| formula | symmetry | method | result |
|---|---|---|---|
| Ca6Ag2AuN | P21/c | r²SCAN | plasma energy 1.39 eV; √⟨v_F²⟩ 2.60 ×10⁵ m/s; ρλ 70.8 ×10⁻¹⁶ Ω m²; minimum plasma energy ħω_p 1.28 eV; largest principal plasma frequency 1.50 eV; ρλ along the most favorable axis 61.6 ×10⁻¹⁶ Ω m² |
| C6H16Cu2F4N2O6P2 | P21/c | r²SCAN+rVV10 | B/G 3.21; vl 4.37 km/s; transverse sound velocity 2.05 km/s; mean acoustic wave velocity 2.31 km/s; Debye characteristic temperature 329 K; minimum lattice thermal conductivity 1.1 W/(m K) |
| Y2AuGe | Amm2 | r²SCAN | 11 component of the elastic stiffness tensor in Voigt notation 143 GPa; 12 component of the elastic stiffness tensor in Voigt notation 68.9 GPa; 13 component of the elastic stiffness tensor in Voigt notation 58.3 GPa; 22 component of the elastic stiffness tensor in Voigt notation 134 GPa; 23 component of the elastic stiffness tensor in Voigt notation 46.2 GPa; 33 component of the elastic stiffness tensor in Voigt notation 162 GPa |
| Ti3Au4Sn4 | I-42m | r²SCAN | hole effective mass in the ab plane 0.54 m_0 |
| La2Zn3Sn | Fmmm | r²SCAN | NN Zn–Zn separation 2.54 angstrom; first-neighbor distance r(Zn–Sn) 2.72 angstrom; first-neighbor distance r(La–Zn) 3.23 angstrom; first-neighbor distance r(La–Sn) 3.35 angstrom |
| BaSnBi2 | Cmcm | HSE | computed band gap including spin-orbit coupling 0.00 eV |
| C2H10CeCl3O3 | P-1 | r²SCAN+rVV10 shifted to the HSE06 gap | E_onset (direct absorption, α = 1/μm) 6.73 eV; computed excess of the optical onset over the energy gap 2.09 eV; E_onset (direct absorption, α = 10/μm) 8.22 eV; direct optical absorption coefficient α at λ = 589 nm 0.00 per μm; ideal solar cell efficiency η (thickness L = 0.5 μm, direct absorption) 0.0 % |
| Ti4Cu2O | Fd-3m | r²SCAN | occupation n_3d per Ti atom 2.9; titanium 3d band centre (filled states only, Fermi level at zero) -1.83 eV; occupation n_3d per Cu atom 9.6; copper 3d band centre (filled states only, Fermi level at zero) -3.88 eV; occupation n_2p per O atom 4.9; oxygen 2p band centre (filled states only, Fermi level at zero) -7.42 eV |
| Ti3Cu2Au2 | I4/mmm | r²SCAN | magnetization M 0.0 μB/atom |
| Sr2Au6Si3 | P-62m | r²SCAN | V/N 21 Å³ per atom |
| ScPt7Si2 | I4/mmm | r²SCAN | worst-axis ρ0λ 27.6 ×10⁻¹⁶ Ω m² |
| Mo5N6 | P63/mcm | r²SCAN | Mo 4d PDOS at EF (states/eV/Mo atom) 0.14; N 2p PDOS at EF (states/eV/N atom) 0.028 |